At the MS0 level, Kr_i^{×} in Sn2GeTe4 (space group P-1) (35-atom supercell, elemental reference states) (remark: doubtful: it includes the strain energy of another functional's geometry) shows a formation energy of 2.48 eV.

At the HSE06 level, the (001) face of Tl2HgSiTe4 (space group I-42m) (17.5 Å thick) (remark: doubtful: it includes the strain energy of another functional's geometry) shows a surface energy of 0.56 J/m².

According to r2SCAN+D3(BJ), Te_Sb (next to 4 In) in In4AlAs3Sb2 (space group R3m) (on 1 of 8 sublattice sites) (remark: doubtful) has a density of states within about 0.4 eV of the Fermi level of 0.128 states/eV per atom.

At the HSE06 level, ScAg2GaS4 (space group I-4) shows a computed widest gap near the Fermi level of 2.987 eV and a computed gap between filled and empty levels of 2.987 eV.

At the PBEsol level, S substituting for Sb (next to 4 Ga) in Ga3Al2P3Sb2 (space group R3m) (1 in 8) shows a density of states within about 0.4 eV of the Fermi level of 0.164 states/eV per atom.

At the SevenNet-0 (machine-learned potential) level, Fe3Ir3Co8 (space group Cmmm) shows a formation energy of -0.04 eV per atom.

At the rev-vdW-DF2 level, Te6AsP7 (space group Pm) shows a density of 5.372 g/cm³, a mean distance to the nearest neighbour of 2.565 Å, a lattice constant a of 6.680 Å, a lattice constant b of 3.861 Å, a lattice constant c of 12.89 Å and a β of the conventional cell of 100.7 °.

At the rev-vdW-DF2 level, InSb3S2Te4 (space group Pm) shows a volume of 29.9 Å³ per atom.

According to MS0, Cd_In in Mg7In2Ga2 (space group C2/m) (on 1 of 6 sublattice sites) (remark: doubtful: it includes the strain energy of another functional's geometry) has a substitution energy of -0.01 eV.

According to MS2, In_Ge in Zr3RuAl3Ge2 (space group P31m) (on 1 of 6 sublattice sites) has a density of states within about 0.4 eV of the Fermi level of 0.518 states/eV per atom.

According to r2SCAN, Ti5Ir6Zn (space group Immm) has a formation energy of -0.88 eV per atom.

At the HSE06 level, the (001) surface of SrSeO3 (space group P21/m) (12.5 Å film) shows a surface energy of 0.25 J/m².

At the optPBE-vdW level, CdGa6N2P5 (space group C2) (far pair) (remark: doubtful: it includes the strain energy of another functional's geometry) shows an interaction energy of the pair (negative for attraction) of -0.141 eV.

According to r2SCAN, the (110) face of Sc2Zr3C4 (space group C2/m) (12.5 Å thick) has a work function of 3.42 eV.

At the HSE06 level, SrAu2Zn2 (space group I4/mmm) shows a density of states within about 0.4 eV of the Fermi level of 0.361 states/eV per atom, a shear modulus (Hill average) of 15.70 GPa, a Young's modulus (Hill average) of 43.49 GPa, an elastic constant C11 of 79.27 GPa, an elastic constant C12 of 44.75 GPa and an elastic constant C13 of 59.78 GPa.

According to PBEsol, FeCo5Pd2 (space group P3m1) has a lattice constant a of 2.565 Å, a lattice constant c of 16.47 Å, a density of 9.972 g/cm³, a mean distance to the nearest neighbour of 2.467 Å and a shortest distance between two atoms of 2.409 Å.